Compound, Symmetry, Case, Theory, Surface energy [J/m2]
ZrSi2 (zirconium disilicide), Cmcm, (130) surface plane, PBEsol, 1.8
Be2GeSiP4, I-4, (121) surface plane, r²SCAN, 1.2
RuV20Si4C7, Cmm2, (110) surface plane, r²SCAN, 2.6
BaNi2P4, Immm, "(011) surface, no spin", r²SCAN, 0.7
BaPd3Sb, Imma, (011) surface, r2SCAN+rVV10, 0.9
AlAu4Cu5, P-1, (02-1) surface plane, r²SCAN, 1.1
Mg2Ba, P63/mmc, (11-22) surface plane, r2SCAN+rVV10, 0.6
CaGa(HPO4)(PO4)·2H2O, P21, (001) surface plane, r2SCAN+rVV10, 0.6